At the r2SCAN, for the best-conducting or the mean polarisation level, Li2PtSi (space group P42/mmc) shows an energy of the lowest plasmon for the best-conducting or the mean polarisation of 3.35 eV.
According to r2SCAN+rVV10, for the best-conducting or the mean polarisation, Sr2HgN (strontium mercury nitride) (space group P-3m1) (remark: above a zero of ε1 at 2.31 eV that is too damped to count) has an energy of the lowest plasmon for the best-conducting or the mean polarisation of 10.32 eV.
According to r2SCAN, for the best-conducting or the mean polarisation, the Ti-Pt compound Ti3Pt5 (space group Ibam) (remark: above a zero of ε1 at 0.82 eV that is too damped to count) has an energy of the lowest plasmon for the best-conducting or the mean polarisation of 12.45 eV.
According to r2SCAN, for the best-conducting or the mean polarisation, KBa2Bi3O9 (space group P-3m1) has an energy of the lowest plasmon for the best-conducting or the mean polarisation of 1.80 eV.
At the r2SCAN, for the best-conducting or the mean polarisation level, RbPt3B (rubidium platinum boride) (space group P6/mmm) shows an energy of the lowest plasmon for the best-conducting or the mean polarisation of 10.16 eV.
According to r2SCAN+rVV10, for the best-conducting or the mean polarisation, the Rb-Cu-Au compound RbCuAu2 (space group P6/mmm) has an energy of the lowest plasmon for the best-conducting or the mean polarisation of 5.76 eV.
At the r2SCAN, for the best-conducting or the mean polarisation level, PtBiSb (platinum bismuth antimonide) (space group P213) shows an energy of the lowest plasmon for the best-conducting or the mean polarisation of 16.51 eV.
According to r2SCAN, for the best-conducting or the mean polarisation, LiSc2O3 (lithium scandium oxide) (space group I41/amd) has an energy of the lowest plasmon for the best-conducting or the mean polarisation of 2.52 eV.
According to PBEsol, for the best-conducting or the mean polarisation, LiAl2 (space group I4/mmm) (wavelength: 633, thickness: 10) (remark: above a zero of ε1 at 1.50 eV that is too damped to count) has an energy of the lowest plasmon for the best-conducting or the mean polarisation of 13.63 eV.
According to r2SCAN+rVV10, for the best-conducting or the mean polarisation, In3NbS2 (indium niobium sulfide) (space group P-6m2) (remark: above a zero of ε1 at 4.50 eV that is too damped to count) has an energy of the lowest plasmon for the best-conducting or the mean polarisation of 9.58 eV.
At the r2SCAN, for the best-conducting or the mean polarisation level, YCI (space group C2/m) shows an energy of the lowest plasmon for the best-conducting or the mean polarisation of 2.30 eV.
According to r2SCAN+rVV10, for the best-conducting or the mean polarisation, YZnSi (yttrium zinc silicide) (space group P-6m2) (wavelength: 510, thickness: 10) has an energy of the lowest plasmon for the best-conducting or the mean polarisation of 15.01 eV and a photon energy at which transitions between bands give an ε2 of 1 for the best-conducting or the mean polarisation of 0.85 eV.
At the r2SCAN, for the best-conducting or the mean polarisation level, KCu2S2 (space group Pnnm) (wavelength: 633, thickness: 10) shows an energy of the lowest plasmon for the best-conducting or the mean polarisation of 2.06 eV.
According to r2SCAN, for the best-conducting or the mean polarisation, CaIn6Sn2 (space group Fmmm) has an energy of the lowest plasmon for the best-conducting or the mean polarisation of 11.96 eV.
According to PBE, for the best-conducting or the mean polarisation, Sc3CuC4 (space group Immm) (wavelength: 633, thickness: 10) has an energy of the lowest plasmon for the best-conducting or the mean polarisation of 15.38 eV.
At the r2SCAN, for the best-conducting or the mean polarisation level, LiMgPd2Sb2 (lithium magnesium palladium antimonide) (space group P-4m2) shows an energy of the lowest plasmon for the best-conducting or the mean polarisation of 2.59 eV.